Calculated properties

- MgHg2Se2Te (space group Imm2): vdW-DF-cx formation energy -0.5 eV/atom
- GaAl3BP5 (space group R3m), -2% biaxial strain in the (0001) plane: DFT (r2SCAN) energy relative to the unstrained cell 9.975 meV/atom, mean in-plane stress, positive in tension -4.380 GPa
- Rh: rSCAN density of states within about 0.4 eV of the Fermi level 1.370 states/eV per atom
- Ge3Si2C (space group Imm2): hybrid DFT (HSE06) (remark: doubtful) calculated band gap 0.2 eV
- Cs2TiI2Br4 (space group I4/mmm): DFT (r2SCAN) static dielectric constant 8
- SrAg2Se2 (space group P-3m1): hybrid DFT (HSE06) (remark: without LO-TO splitting) highest zone-center phonon 160 cm-1
- BeZn2STe2 (space group P63mc): DFT (PBEsol) electron effective mass 0.16 m_e
- InGaSTe (space group P-3m1): DFT-LDA (remark: without LO-TO splitting) highest zone-center phonon 273 cm-1
- In3AlBi4 (space group Pm): r²SCAN+rVV10 density of states within about 0.2 eV of the Fermi level 0.032 states/eV per atom
- Sc6AlFeO2 (space group Fm-3m): MACE-MPA-0 (machine-learned potential) volume 17 Å³/atom
- ScAuCo4 (space group F-43m): DFT (r2SCAN) formation energy -0.2 eV/atom
- LaZr2Ir2 (space group I4/mmm), at 3 GPa: hybrid DFT (HSE06) lowest optical phonon at the zone centre (negative if imaginary) 79.57 cm⁻¹
- Mo3Cr (space group Immm), +2% biaxial strain in the (001) plane: DFT (PBEsol) calculated band gap 0.0 eV
- zinc-blende MgSe (space group F-43m): hybrid DFT (HSE06) (remark: doubtful: it includes the strain energy of another functional's geometry) energy relative to the NiAs type structure -19.08 meV/atom
- LiCd2GaS4 (space group I-42m), +3% biaxial strain in the (001) plane: SCAN calculated smallest direct gap 2.361 eV
- Mg3Ge2ZnO6 (space group Pm), on the lattice of Mg3Sn2ZnO6: rVV10 (remark: without LO-TO splitting) highest zone-center phonon 542 cm-1